monoclinic HfO2, In–Lu complex (In_{Hf}–Lu_{Hf}), charge -1, spin 1/2, about C1 symmetry, nucleus: O with 1 Hf at 2.10 Å, 1 Lu at 2.23 Å and 1 In at 2.28 Å, with the most spin / DD-PBE0 on HSE06 geometries (remark: this charge is never the stable one) / isotropic ¹⁷O hyperfine constant A_iso: -40.5 MHz / uniaxial hyperfine constant b of the oxygen-17 nucleus (A∥ = a + 2b): -122 MHz / electric quadrupole interaction constant eQV_zz/h of O-17: -14.6 MHz / N↑ − N↓ in the atom's Voronoi cell: 0.825 electrons